DFT results

Crystal & System & Method & Remark & Result \\
\hline
clean Mo(110) surface & reaction AlCl3 → AlCl2* + Cl* at a full inhibitor layer of butanethiol (bound by BuSH → C4H9S* + ½ H2; 5.9 per nm²), less one molecule per cell,, lateral cell area 1.54 nm², under 10 Pa of gas & transition-state theory on r²SCAN+rVV10 & not checked against measurements; from a constrained structure, not a true saddle; the top may be a constrained point on the way into the layer; with estimated vibrations & log10 of the net turnover frequency in s⁻¹ at 150 °C, neglecting competing reactions -3.4; log10 of the net turnover frequency in s⁻¹ at 250 °C, neglecting competing reactions -2.7; log10 of the net turnover frequency in s⁻¹ at 350 °C, neglecting competing reactions -2.3 \\
amorphous Si3N4 with 4.3 NH2 and 4.3 NH per nm² & reaction N-H* + Ru(EtCp)2 → N-Ru(EtCp)* + EtCpH (Ru(EtCp)2 = bis(ethylcyclopentadienyl)ruthenium) at a full inhibitor layer of pinacolborane (bound by HBpin + H* → BC6H12O2* + H2; 1.7 per nm²), less one molecule per cell,, 1.16 nm² cell, gas at 10 Pa & transition-state theory on rev-vdW-DF2//r²SCAN+rVV10 & not checked against measurements; its edge-sharing tetrahedra may be unusually reactive; one patch of a glass that a learned potential made; the slab has a lower form; with estimated vibrations & log10 of the net turnover frequency in s⁻¹ at 150 °C, neglecting competing reactions -19.6; log10 of the net turnover frequency in s⁻¹ at 250 °C, neglecting competing reactions -15.2; log10 of the net turnover frequency in s⁻¹ at 350 °C, neglecting competing reactions -12.2 \\
amorphous HfO$_{2}$ with 6.7 OH/nm² & H2O adsorbed on a full inhibitor layer of 2,2,6,6-tetramethyl-3,5-heptanedione (enol) (bound by Hthd + OH* → C11H19O2* + H2O; 1.7 per nm²), lateral cell area 1.19 nm², under 10 Pa of gas & transition-state theory on optB88-vdW//r²SCAN+rVV10 & r2SCAN+rVV10 missed its lab check on layers' densities and losses; one patch of a glass that a learned potential made & log₁₀ of the equilibrium fractional surface coverage of the undissociated molecule at 250 °C, reactions excluded -2.3 \\
clean Cu(111) surface & reaction Ta(NtBu)(NMe2)3 → C10H26N4Ta* + H* (by C-H scission; Ta(NtBu)(NMe2)3 = (tert-butylimido)tris(dimethylamido)tantalum) at a full inhibitor layer of butanethiol (bound by BuSH → C4H9S* + ½ H2; 6.1 per nm²), less one molecule per cell,, lateral cell area: 1.48 nm² & optB88-vdW//r²SCAN+rVV10 & not checked against measurements; a surface atom is drawn up, over an unknown barrier; an unconfirmed saddle; its electronic state is in doubt & ΔE‡ relative to the separated reactants 1.69 eV; E$_{TS}$ − E$_{IS}$, with the adsorbed state as initial state (IS) 2.63 eV; ΔE$_{TS}$, inhibited minus uninhibited surface, each at its best site 2.30 eV \\
clean W(110) surface & triisobutylaluminium adsorbed on a full inhibitor layer of (dimethylamino)trimethylsilane (bound by SiMe3(NMe2) → SiC5H14N* + ½ H2; 2.0 per nm²), lateral cell area: 1.48 nm² & r²SCAN+rVV10 & - & shortest Al–C distance between the molecule and an inhibitor (Al in the molecule, C in the inhibitor) 2.63 Å; precursor Al height above the top non-hydrogen atom of the undisturbed layer 1.9 Å; sum of the Bader net atomic charges over the adsorbed molecule -0.01 e \\
Co native oxide surface model: wurtzite CoO(0001), 5.7 OH/nm², all bridging & reaction O-[C4H12NSi]* + Hf(NMe2)4 → O-Hf(NMe2)3* + [C4H12NSi]NMe2 (Hf(NMe2)4 = tetrakis(dimethylamido)hafnium) at a full inhibitor layer of bis(dimethylamino)dimethylsilane (bound by SiMe2(NMe2)2 + H* → SiC4H12N* + C2H7N; 2.8 per nm²), lateral cell area 1.40 nm², under 10 Pa of gas & transition-state theory on rev-vdW-DF2//r²SCAN+rVV10 & not checked against measurements; from a constrained structure, not a true saddle; other bonds change too; the final products' energy is unknown; this method nearly closes the oxide's gap; with estimated vibrations & log10 of the net turnover frequency in s⁻¹ at 150 °C, neglecting competing reactions -54.9; log10 of the net turnover frequency in s⁻¹ at 250 °C, neglecting competing reactions -45.5; log10 of the net turnover frequency in s⁻¹ at 350 °C, neglecting competing reactions -39.0 \\
uncovered cubic TaN(100) in a distorted form & reaction Ru(EtCp)(dmpd) → C14H19Ru* + H* (by C-H scission, on the surface's metal atoms; Ru(EtCp)(dmpd) = (2,4-dimethylpentadienyl)(ethylcyclopentadienyl)ruthenium), lateral cell area: 1.54 nm² & rev-vdW-DF2//r²SCAN+rVV10 & r2SCAN+rVV10 missed its lab check on barriers; a higher saddle may lie on the way; a structure isn't fully relaxed; crowded by its periodic images; its electronic state is in doubt; other bonds change too; the adsorbed molecule has a nearly broken bond; the ideal slab's distortion is peculiar to this cell & E$_{TS}$ − E$_{IS}$, with the adsorbed state as initial state (IS) 1.56 eV \\
clean Ru(0001) surface & reaction [C2H3O2]* + HfI4 → I* + [C2H3O2]HfI3* at a full inhibitor layer of acetic acid (bound by AcOH → C2H3O2* + ½ H2; 7.6 per nm²), less one molecule per cell,, lateral cell area 1.57 nm², under 10 Pa of gas & transition-state theory on optB88-vdW//r²SCAN+rVV10 & not checked against measurements; a higher saddle may lie on the way; from a constrained structure, not a true saddle; the top may be a constrained point on the way into the layer; with estimated vibrations & log10 of the net turnover frequency in s⁻¹ at 350 °C, neglecting competing reactions -2.6 \\
bare TiN(100) & reaction Ru(tmm)(CO)3 → Ru(tmm)(CO)2* + CO* (Ru(tmm)(CO)3 = tricarbonyl(trimethylenemethane)ruthenium) at a full inhibitor layer of 1-octanethiol (bound by OctSH → C8H17S* + ½ H2; 5.6 per nm²), less one molecule per cell,, 1.78 nm² cell, gas at 10 Pa & transition-state theory on rev-vdW-DF2//r²SCAN+rVV10 & not checked against measurements; a higher saddle may lie on the way; from a constrained structure, not a true saddle; the reference layer relaxed to a lower form; with estimated vibrations & log10 of the rate constant of the reverse reaction in s⁻¹ at 250 °C 5.0 \\
bare Pt(111) & tricarbonyl(trimethylenemethane)ruthenium adsorbed on a full inhibitor layer of 3-hexyne (bound by hexyne → C6H9* + ½ H2; 3.0 per nm²), 1.67 nm² cell & r²SCAN+rVV10 & - & minimum molecule–inhibitor H–H distance 2.02 Å; precursor Ru height above the top non-hydrogen atom of the undisturbed layer 2.3 Å; sum of the Bader net atomic charges over the adsorbed molecule -0.01 e \\
Mo(cht)(CO)$_{3}$-dosed a-Ta$_{2}$O$_{5}$, 4.7 OH/nm², i.e. Mo(cht)(CO)$_{3}$ → Mo(cht)(CO)$_{2}$* + CO & reaction Mo(cht)(CO)2* + H2 → MoH(CO)2(cht·H)* (with further changes of bonds), lateral cell area 1.27 nm², under 10 Pa of gas & transition-state theory on r²SCAN+rVV10 & not checked against measurements; a higher saddle may lie on the way; one patch of a glass that a learned potential made; other bonds change too; the slab has a lower form & log₁₀ of the Arrhenius prefactor for the surface reaction starting from the adsorbed state, in s⁻¹, at 250 °C 11.4; log k (base 10, k in s⁻¹) for the surface reaction from the adsorbed state at 250 °C -3.9 \\
bare WC(0001), W termination & tetrakis(dimethylamido)hafnium adsorbed on a full inhibitor layer of aniline (bound by aniline → C6H6N* + ½ H2; 3.4 per nm²), lateral cell area: 0.88 nm² & r²SCAN+rVV10 & crowded by its periodic images; the layer has a lower form & minimum molecule–inhibitor H–H distance 2.20 Å; precursor Hf height above the top non-hydrogen atom of the undisturbed layer 2.6 Å; sum of the Bader net atomic charges over the adsorbed molecule -0.01 e \\
bare tetragonal W$_{2}$N(001) (β-Mo$_{2}$N structure type) & full inhibitor layer of (dimethylamino)trimethylsilane (bound by SiMe3(NMe2) → SiC5H14N* + ½ H2), 1.46 nm² supercell, coverage of 2.0 molecules/nm² & r²SCAN+rVV10 & the slab has a lower form & electronic work function (eWF) 2.54 eV \\
amorphous SiO2 with 4.1 OH per nm² & reaction RuCpEt(CO)2 → Ru(C5H5)Et(CO)* + CO (RuCpEt(CO)2 = dicarbonyl(cyclopentadienyl)(ethyl)ruthenium) at a full inhibitor layer of acetic acid (bound by AcOH + OH* → C2H3O2* + H2O; 3.4 per nm²), less one molecule per cell,, 1.45 nm² cell & HSE06-D3(BJ)//r²SCAN+rVV10 & not checked against measurements; one patch of a glass that a learned potential made; the slab has a lower form & adsorbed-product state energy with respect to the isolated reactants 1.24 eV \\
2×1 reconstruction of the Si$_{0.5}$Ge$_{0.5}$ (100) surface terminated with one hydrogen per dimerized atom & reaction Ge-H* + MoOCl4 → Ge-MoOCl3* + HCl, lateral cell area 1.22 nm², under 10 Pa of gas & transition-state theory on optB88-vdW//r²SCAN+rVV10 & r2SCAN+rVV10 missed its lab check on sticking probabilities; an electron probably moves on adsorption; one random arrangement of the alloy; with estimated vibrations & E$_{a}$(from adsorbed state, 250 °C) in the Arrhenius rate law 0.87 eV; log k (base 10, k in s⁻¹) for the surface reaction from the adsorbed state at 250 °C 4.7 \\
amorphous Al$_{2}$O$_{3}$ with 7.2 OH/nm² & reaction [C8H17O3P]H* + MoO2Cl2 → [C8H17O3P]MoO2Cl* + HCl at a full inhibitor layer of octylphosphonic acid (bound by OctPO3H2 → OctPO3H2*; 4.5 per nm²), lateral cell area 1.11 nm², under 10 Pa of gas & transition-state theory on HSE06-D3(BJ)//r²SCAN+rVV10 & not checked against measurements; a chelated product may be lower; from a constrained structure, not a true saddle; one patch of a glass that a learned potential made; the constraint may raise the top; the products lie above the transition state; the reference layer relaxed to a lower form; the slab has a lower form; with estimated vibrations & log10 of the net turnover frequency in s⁻¹ at 250 °C, neglecting competing reactions -10.0; log10 of the net turnover frequency in s⁻¹ at 400 °C, neglecting competing reactions -7.8; log10 of the net turnover frequency in s⁻¹ at 550 °C, neglecting competing reactions -6.4 \\
Si(100)-2×1 fully covered by H–Si–Si–OH dimers with the same orientation along the row & MoCl5 adsorbed on a full inhibitor layer of (dimethylamino)trimethylsilane (bound by SiMe3(NMe2) + H* → SiC3H9* + C2H7N; 3.4 per nm²), less one molecule per cell,, lateral cell area: 1.18 nm² & transition-state theory on optB88-vdW//r²SCAN+rVV10 & not checked against measurements; an electron may have moved between the precursor and the surface; with estimated vibrations & Arrhenius activation energy E$_{a}$,des for desorption of the intact molecule, T = 400 °C 1.19 eV; log10(k$_{des}$/s⁻¹) for molecular desorption at 250 °C 4.9; log10(k$_{des}$/s⁻¹) for molecular desorption at 400 °C 7.5; log10(k$_{des}$/s⁻¹) for molecular desorption at 550 °C 9.1 \\
Ge(100)-(2×1), with one H on each dimer atom & reaction Ge-H* + MoF6 → Ge-MoF5* + HF, 1.28 nm² cell & r²SCAN+rVV10 & this method missed its lab check on barriers; the path was followed in a higher electronic state & ΔE‡ relative to the separated reactants 0.77 eV \\